monoclinic HS2Sb (space group #12) by PBEsol+D3(BJ) → mean electron effective mass 0.35 electron masses